Simulation summary

## Ta3 V1 in P4/mmm, #123, keeping the VW3 lattice
hybrid DFT (HSE06) results
average DOS within approximately ±0.2 eV of the Fermi level: 1.099 states/eV per atom
average v_F: 5.931 10⁵ m/s

## Ge1 S1 Sc2 Te3 in R3m, #160, ε_biax = +0.5% in the (0001) plane
r2SCAN+rVV10 results
strain component in the direction normal to (0001): -0.286 %

## Au2 Mg1 Mn2 Sn1 in Imm2, #44
r2SCAN+rVV10 results
remark: not the ground state
E_form: -0.13 eV atom⁻¹

## Ba1 O6 Se1 W1 in P3, #143
PET-OMAD-S+D3(BJ) (machine-learned potential) results
second-order elastic constant C44: 29.82 GPa
Poisson's ratio from the Hill-averaged bulk and shear moduli: 0.309
polycrystalline longitudinal sound velocity: 3.617 km/s
polycrystalline transverse sound velocity: 1.900 km/s
elastic Debye temperature θ_D: 255.9 K

## Cd1 Gd1 Ge2 Pt1 in F222, #22
hybrid DFT (HSE06) results
average volume per atom: 19.6 A^3/atom

## beta-Ga2O3 in C2/m
GLLB-SC results
calculated E_g: 4.53 eV
experimental value: band gap = 4.8 eV (β, 298 K)

## Cu3 Ga1 Sr1 in I4mm, #107
DFT (r2SCAN) results
average DOS within approximately ±0.2 eV of the Fermi level: 0.423 states/eV per atom

## B4 W1 in P6_3/mmc, #194
DFT (r2SCAN) results
a: 2.952 Å
unit cell dimension c: 10.96 Å
mass density: 9.117 g/cm^3
mean nearest-neighbour (NN) spacing: 1.824 Å

## Fe5 Ir1 in C2/m, #12
vdW-DF-cx results
average DOS within approximately ±0.2 eV of the Fermi level: 0.866 states/eV per atom
spin polarization ratio near the Fermi energy: 12.73 %
largest atomic spin magnetic moment: 2.499 μ_B

## Ba2LiAgP2 in C2/m
r2SCAN+rVV10 results
E_form: -1.01 eV atom⁻¹

## Ag1 Se2 Y1 in P2/m, #10
DFT-PBEsol results
electron effective mass: 0.42 m_0

## Cd3ZnS3Te in P3m1, -1.5% biaxial strain in the (0001) plane
hybrid DFT (HSE06) results
calculated minimum direct band gap: 0.540 eV